DFT results

- Cu3Au-type Ni3Sn, substitutional Ti on the Ni site (Ti_Ni), 1 of 24 replaced: PBEsol density of states within about 0.4 eV of the Fermi energy 0.664 states/eV per atom
- Pt2Se3 (C2/m): r2SCAN+rVV10 density of states within about 0.4 eV of the Fermi energy 0.270 states/eV per atom